1. zincblende GaSb, point defect Zn(Ga), 1 out of 16: GGA-PBE (remark: doubtful) substitutional energy 0.26 eV